First-principles data

According to DFT-PBE, Na2Li2Ag2S3 (space group Cmcm, no. 63) has a volume of 20.8 Å³/atom.
According to r2SCAN+rVV10, RaCd2As2 (space group P-3m1, no. 164) has a volume of 28.3 Å³/atom.